With EAM (force field), we obtain for Pd4AgAu2 (space group C2/m) a K_0 of 171 GPa.
Calculations on 2H-NbSe2 with LDA (VWN) (remark: doubtful: a label or description may not fit the structure that was computed) yield a DOS near E_F (about ±0.2 eV) of 0.964 states/eV per atom.